DFT results

* Y2Ag2Se3S (space group Cm): DFT (r2SCAN) optical dielectric constant 7.64, ε_ionic 9.52, refr. index 2.76, linear birefringence 0.133, sub-bandgap reflectance 0.220, optical polarizability 31.5 Å³ per formula unit
* ZnAl2Te3Se (space group No. 1), conduction electrons: r2SCAN+SOC (S²σ/τ)_max at T = 300 K 8.6 ×10¹⁰ W/(m K² s), (S²σ/τ)_max at T = 600 K 30 ×10¹⁰ W/(m K² s), (S²σ/τ)_max at T = 900 K 60 ×10¹⁰ W/(m K² s)
* RbMnP (space group No. 129): r2SCAN+rVV10 rms displacement of Rb along c at 298 K 0.122 Å, root mean square atomic displacement (Rb, ⊥ c, 298 K) 0.124 Å, rms displacement of Mn along c at 298 K 0.109 Å, root mean square atomic displacement (Mn, ⊥ c, 298 K) 0.090 Å, rms displacement of P along c at 298 K 0.110 Å, root mean square atomic displacement (P, ⊥ c, 298 K) 0.091 Å
* KHTeOF4 (space group No. 4): DFT (r2SCAN) Kurtz–Perry effective second-harmonic generation coefficient dKP 0.17 pm/V, largest nonlinear optical coefficient d with fundamental and second harmonic polarised in the same direction 0.29 pm/V, Miller δ 0.090 pm/V
* BaBiO(BO3) (space group No. 12): DFT (r2SCAN) optical dielectric constant 3.81, ε_ionic 12.9, refr. index 1.95, linear birefringence 0.218, sub-bandgap reflectance 0.104, optical polarizability 12.7 Å³ per formula unit
* Cu3(PO4)2 (space group No. 2): hybrid DFT (HSE06) optical dielectric constant 3.31, refr. index 1.82, linear birefringence 0.161, sub-bandgap reflectance 0.084, optical polarizability 14.8 Å³ per formula unit
* ZrSe2 (space group P63mc), at 600 K: r2SCAN+rVV10 cubic anharmonic force as a percentage of the harmonic force at classical thermal displacements 26, four-phonon percentage of the total scattering rate of heat-carrying phonons 11, percentage contribution of tunneling to thermal conductivity 4
* CuCdAlTe3 (space group No. 8): r2SCAN+SOC (remark: The undoped crystal's own electrons and holes change the coefficient by 10 μV/K or more up to 10¹⁸ per cm³ at 900 K, and the second set's often at heavier doping and lower temperature too. Those values hang on the gap, and on giving electrons and holes the same relaxation time. r2SCAN usually makes a gap too narrow. HSE06 gives these bands a gap of 1.36 eV) undoped thermopower at 600 K with ∇T along the direction of best electrical conduction -203 μV/K, undoped thermopower at 900 K with ∇T along the direction of best electrical conduction -205 μV/K, Seebeck coefficient α without doping (second most conductive axis, T = 600 K) -489 μV/K, Seebeck coefficient α without doping (second most conductive axis, T = 900 K) -268 μV/K, zero-doping Seebeck coefficient at 600 K in the third most conductive principal direction -753 μV/K, zero-doping Seebeck coefficient at 900 K in the third most conductive principal direction -474 μV/K
* ordered Mg0.5Zn0.5Se (space group No. 31), conduction electrons: r2SCAN+SOC absolute Seebeck coefficient S(T = 300 K) at doping level N = 1e+18 cm⁻³ -273 μV/K, absolute Seebeck coefficient S(T = 300 K) at doping level N = 1e+19 cm⁻³ -106 μV/K, absolute Seebeck coefficient S(T = 300 K) at doping level N = 1e+20 cm⁻³ -28 μV/K
* In(SeO3)(OH) (space group No. 2): DFT (r2SCAN) root-mean-square displacement of In along one axis at 0 K 0.037 Å, root-mean-square displacement of H along one axis at 0 K 0.155 Å, root-mean-square displacement of Se along one axis at 0 K 0.040 Å, root-mean-square displacement of O along one axis at 0 K 0.064 Å
* LiSrPO4 (space group P61): DFT (r2SCAN) (remark: without LO-TO splitting) highest Γ-point phonon frequency 1113 cm^-1
* BaNi2Si2 (space group No. 63): DFT (r2SCAN) u_rms(Si) along a at 298 K 0.077 Å, Si rms displacement from equilibrium along b, ⟨u_b²⟩^(1/2), at 298 K 0.072 Å, rms displacement of Si along c at 298 K 0.102 Å
* CuTi2O5 (space group No. 15): DFT (r2SCAN) calculated VBM–CBM gap 1.03 eV
* La2IrPt3Al4 (space group No. 115): PBEsol+SOC plasma frequency ωp 3.5 eV, ⟨v_F²⟩^(1/2) 0.38 ×10⁶ m/s, D(EF) including both spins 0.60 per eV per atom, λe-ph 0.54, transport EPC parameter 0.55, energy below which phonons contribute 50% of the transport coupling constant λtr 11 meV
* Ba4Ga2Te2S5 (space group No. 127), at T = 600 K: r2SCAN+rVV10 cubic anharmonic force as a percentage of the harmonic force at classical thermal displacements 27, four-phonon percentage of the total scattering rate of heat-carrying phonons 10, percentage contribution of tunneling to thermal conductivity 16
* Cu2InBSe4 (space group No. 82), at T = 600 K: DFT (r2SCAN) phononic part of the thermal conductivity for heat flow along the crystallographic a axis 1.6 W m⁻¹ K⁻¹, κL,b 1.6 W m⁻¹ K⁻¹, c-axis lattice thermal conductivity 1.6 W m⁻¹ K⁻¹
* Zr5Al3N (space group No. 193): DFT (r2SCAN) average phonon frequency of the Zr atoms 158 cm^-1, average phonon frequency of the Al atoms 260 cm^-1, average phonon frequency of the N atoms 430 cm^-1
* CaSbAsO6 (space group No. 163), at T = 300 K: DFT (r2SCAN) κL 12 W m⁻¹ K⁻¹, κ_lat without phonon-isotope scattering 12 W m⁻¹ K⁻¹, lattice thermal conductivity of a polycrystal with 100 nm grains 7.4 W m⁻¹ K⁻¹, lattice thermal diffusivity (D_lat) 5.0 mm²/s, CV/V 2.38 MJ/(m³ K), heat-capacity-weighted anharmonic linewidth (% of frequency) 0.90
* SrCaGe (space group No. 62), at T = 300 K: DFT (r2SCAN) κL 1.8 W m⁻¹ K⁻¹, κ_lat without phonon-isotope scattering 1.9 W m⁻¹ K⁻¹, lattice thermal conductivity of a polycrystal with 100 nm grains 1.4 W m⁻¹ K⁻¹, lattice thermal diffusivity (D_lat) 1.4 mm²/s, CV/V 1.31 MJ/(m³ K), heat-capacity-weighted anharmonic linewidth (% of frequency) 1.5
* Cr4WF12 (space group No. 139): r2SCAN+U (remark: has imaginary modes; without LO-TO splitting) highest Γ-point phonon frequency 562 cm^-1
* Zn2Sn2As3N (space group C2), electrons: HSE06+SOC absolute Seebeck coefficient S(T = 900 K) at doping level N = 1e+18 cm⁻³ -131 μV/K, absolute Seebeck coefficient S(T = 900 K) at doping level N = 1e+19 cm⁻³ -131 μV/K
* Na4(AsO4)(OH) (space group No. 62): DFT (r2SCAN) root-mean-square displacement of Na along one axis at 0 K 0.069 Å, root-mean-square displacement of H along one axis at 0 K 0.151 Å, root-mean-square displacement of As along one axis at 0 K 0.039 Å, root-mean-square displacement of O along one axis at 0 K 0.067 Å
* BaPt (space group No. 194), conduction electrons: r2SCAN+SOC (remark: The undoped crystal's own electrons and holes change the coefficient by 10 μV/K or more up to 10²¹ per cm³ at 300 K, up to 10²¹ at 600 K and up to 10²¹ at 900 K, and the second set's often at heavier doping and lower temperature too. Those values hang on the overlap, and on giving electrons and holes the same relaxation time. HSE06 gives these bands no gap) absolute Seebeck coefficient S(T = 600 K) at doping level N = 1e+18 cm⁻³ -15 μV/K, absolute Seebeck coefficient S(T = 600 K) at doping level N = 1e+19 cm⁻³ -16 μV/K, absolute Seebeck coefficient S(T = 600 K) at doping level N = 1e+20 cm⁻³ -19 μV/K, absolute Seebeck coefficient S(T = 600 K) at doping level N = 1e+21 cm⁻³ -41 μV/K
* monoclinic perovskite BiScO3: DFT (r2SCAN) pressure coefficient of the highest-frequency mode 7.1 cm-1/GPa, −∂ln ν/∂ln V for the topmost phonon mode 1.02, minimum phonon Gruneisen parameter with a low-frequency cutoff of 50 cm-1 -3.5, K 95 GPa
* Ag5(PO4)Se (space group No. 129): HSE06+SOC S_undoped(900 K) with DOS scattering -715 μV/K
* Ag2S2O7 (space group No. 2): DFT (r2SCAN) static εr 8.5
* WZ InP, conduction electrons: PBEsol on HSE06 bands+SOC carrier drift mobility (300 K) 4300 cm²/Vs, μw (300 K) 120 cm²/Vs, diffusivity at 300 K 110 cm²/s, transport relaxation time τ at 300 K 250 fs, relative contribution of the acoustic branches to electrical resistivity (nearest 5%) 0.00, conductivity effective mass at 300 K 0.10 m_e
* SrPd2F8 (space group C2/m): r2SCAN and HSE06 optical dielectric constant 2.92, ε_ionic 3.29, refr. index 1.71, linear birefringence 0.257, sub-bandgap reflectance 0.069, optical polarizability 15.5 Å³ per formula unit
* LaBiO3 (space group No. 161): DFT (r2SCAN) average phonon frequency of the La atoms 133 cm^-1, average phonon frequency of the Bi atoms 103 cm^-1, average phonon frequency of the O atoms 330 cm^-1
* Pt5ZnP (space group No. 123): DFT (r2SCAN) vibrational free energy F_vib at T = 50 K 26 meV/atom, vibrational free energy F_vib at T = 100 K 20 meV/atom, vibrational free energy F_vib at T = 200 K -3 meV/atom, vibrational free energy F_vib at T = 298 K -38 meV/atom, vibrational free energy F_vib at T = 600 K -187 meV/atom, vibrational free energy F_vib at T = 1000 K -445 meV/atom
* Sr3Al3Ge2SbO14 (space group No. 150), at T = 600 K: DFT (r2SCAN) cubic anharmonic force as a percentage of the harmonic force at classical thermal displacements 21, four-phonon percentage of the total scattering rate of heat-carrying phonons 24, percentage contribution of tunneling to thermal conductivity 46
* Nd2RhSi3 (space group No. 191): DFT (r2SCAN) resistivity ρ at 300 K 47.0 micro-ohm cm